Simulation summary

1. Al3BP2As2 [No. 25]: PET-OMAD-S (machine-learned potential) bulk modulus 87 GPa